First-principles data

At the DFT (LDA) level, ZnIn2GeO6 [P-3m1] (remark: doubtful: it includes the strain energy of another functional's geometry) shows an energy of formation of -1.5 eV/atom.

At the DFT-PBEsol level, orthorhombic ordered Zr0.25Ti0.75C [Pmmm] shows a density of 5.513 g/cm³, a mean distance to the nearest neighbour of 2.169 Å, a lattice constant a of 3.109 Å, a lattice constant b of 4.407 Å, a lattice constant c of 6.219 Å and a mean distance from the Ti site to its 6 nearest neighbours of 2.188 Å.

At the DFT-PBEsol level, NbZr3C4 [Pmmm] (on the lattice of NbTi3C4) shows a density of states within about 0.2 eV of the Fermi level of 0.235 states/eV per atom.

At the DFT-PBEsol level, monoclinic SrCa2PbTeSe3 [Pm] (remark: without LO-TO splitting) shows a top optical phonon of 220 cm-1.

According to MACE-MPA-0 (machine-learned potential), RuLiZn2 [P4/mmm] has a shear modulus (Hill average) of 49.16 GPa, a Young's modulus (Hill average) of 128.7 GPa, an elastic constant C11 of 194.1 GPa, an elastic constant C12 of 24.85 GPa, an elastic constant C13 of 106.9 GPa and an elastic constant C33 of 168.1 GPa.

According to DFT (r2SCAN), monoclinic Pb4Se2STe [Cm] (-1% uniaxial strain along [001]) has an energy relative to the unstrained cell of 0.480 meV/atom and a uniaxial stress, positive in tension of -0.520 GPa.

According to DFT (r2SCAN), Fe2Al [I4/mmm] (remark: doubtful: it relaxed to a cell whose proportions differ from the given one's by over 8%) has a density of states within about 0.4 eV of the Fermi level of 0.476 states/eV per atom, a spin polarisation near the Fermi level of -30.95 % and a largest spin moment on one atom of 2.627 μB.

In experiments on AlF3 (R-3c), the band gap is 11.0 eV (approximate value). At the DD-r²SCANH level, cubic AlF3 shows a calculated band gap of 14.7 eV.

According to DFT-PBEsol, Mg3ZnTe4 [I-42m] has a lowest optical phonon at the zone centre (negative if imaginary) of 50.40 cm⁻¹, a mean electronic relative permittivity of 6.310, a long-wavelength refractive index (mean over directions) of 2.512 and a birefringence (extraordinary less ordinary index) of 0.001.

At the DFT (r2SCAN) level, tetragonal Ba2ScAsS5O [I4mm] shows an energy of formation of -1.6 eV/atom.

At the PET-OMat-S (machine-learned potential) level, rhombohedral BaB2GeO6 [R-3] shows an elastic constant C44 of 29.47 GPa, a Poisson's ratio (Hill average) of 0.316, a longitudinal speed of sound in a polycrystal of 6.209 km/s, a transverse speed of sound in a polycrystal of 3.223 km/s and an elastic Debye temperature of 466.6 K.

At the PET-OMat-S (machine-learned potential) level, HfTe [P63mc] shows a volume of 28 Å³/atom.

According to DFT (r2SCAN), Au2CdSnS3Se [Cm] has an energy of formation of -0.3 eV/atom.

According to DFT (LDA), Ta2RuNi [P4/mmm] has a volume of 14 Å³/atom.

According to DFT (r2SCAN), hexagonal zirconium aluminum carbide Zr3AlC2 [P6_3/mmc] (on the lattice of Ti3AlC2) has a resistivity from phonons at 300 K (in the basal plane) of 25.76 μΩ cm, a resistivity from phonons at 300 K (along c) of 91.05 μΩ cm, an electron-phonon coupling constant λ of 0.489 and an electrons' mean free path at 300 K of 8.178 nm.

At the PET-OMAD-S (machine-learned potential) level, orthorhombic Ca2MgPd2 intermetallic [Immm] (+2.4% biaxial strain in the (001) plane, other dimensions held) shows a lowest optical phonon at the zone centre (negative if imaginary) of 89.47 cm⁻¹.

At the DFT-PBEsol level, tetragonal indium gallium aluminum antimonide InGaAl2Sb4 [P-42m] shows an energy of formation of -0.1 eV/atom.

According to HSE06+D3, trigonal Bi2STeCl2 [P3m1] (+1% uniaxial strain along [0001]) has a calculated band gap of 1.6 eV.

According to DFT (r2SCAN), orthorhombic In4BSb5 [Imm2] (-0.5% biaxial strain in the (001) plane) (remark: without LO-TO splitting) has a top optical phonon of 525 cm-1.

According to DFT (r2SCAN), orthorhombic MoPt3 intermetallic [Pmmn] (+1.6% biaxial strain in the (100) plane) has a lowest optical phonon at the zone centre (negative if imaginary) of 79.52 cm⁻¹.

At the HSEsol level, Ca4As2HBr [R-3m] shows a calculated band gap of 2.1 eV.

According to DFT (r2SCAN), cubic RuCuTi2 intermetallic [Fm-3m] (on the lattice of RuCuAl2) has a mean distance to the nearest neighbour of 2.570 Å and a mean distance from the Ti site to its 8 nearest neighbours of 2.570 Å.

According to AM05, hexagonal hafnium copper carbide Hf2CuC [P6_3/mmc] has a volume of 15 Å³/atom.

Experimentally, unstrained Ta3Au (A15, Pm-3n) has a band gap of 0 eV (a metal, no gap). At the LAK level, A15 Ta3Au (-0.5% uniaxial strain along [001]) shows a calculated band gap of 0.0 eV.

At the SevenNet-l3i5 (machine-learned potential) level, tetragonal tantalum nickel silicide TaNi2Si3 [P-4m2] shows an elastic constant C44 of 39.36 GPa, a Poisson's ratio (Hill average) of 0.392, a longitudinal speed of sound in a polycrystal of 5.670 km/s, a transverse speed of sound in a polycrystal of 2.387 km/s and an elastic Debye temperature of 332.7 K.

At the DFT-PBEsol level, tetragonal BaPt2Cu4 intermetallic [I4/mmm] shows a volume of 16 Å³/atom.

According to optPBE-vdW, tetragonal Zn5Ag intermetallic [P4/mmm] has a volume of 16 Å³/atom.

According to TASK, trigonal Hf2TiS4Se2 [P3m1] has a calculated smallest direct gap of 0.726 eV.

At the DFT-PBEsol level, cubic Ag3PSe4 [P-43m] shows an energy of formation of 0.0 eV/atom.

According to DFT (r2SCAN), rhombohedral Ge3C [R-3m] (on the lattice of Si3C) (remark: without LO-TO splitting) has a top optical phonon of 743 cm-1.

According to DFT (r2SCAN), NaGaSe2 [P-3m1] (on the lattice of NaAlSe2) has a mean distance to the nearest neighbour of 2.685 Å and a mean distance from the Ga site to its 6 nearest neighbours of 2.597 Å.

According to DFT-PBEsol, La2NiZnSi2 [Pmm2] (remark: doubtful: it relaxed to a cell whose proportions differ from the given one's by over 8%) has a density of states within about 0.2 eV of the Fermi level of 0.770 states/eV per atom, a shear modulus (Hill average) of 41.03 GPa, a Young's modulus (Hill average) of 106.6 GPa, a Drude plasma energy (mean over directions) of 2.832 eV, a resistivity times mean free path, ρλ (mean over directions) of 18.94 10⁻¹⁶ Ω m² and a Poisson's ratio (Hill average) of 0.298.